Computed values

We ran r2SCAN ΔSCF on copper substituting for titanium in rutile titania (P4$_2$/mnm) (charge -3, atom: Ti with 6 O at 1.84 to 2.05 Å, 3.5 Å from the defect) (remark: such values missed their lab check, which had only other elements) and found that its initial-state contribution to the Ti 2p core-level shift relative to the perfect crystal is -0.35 eV.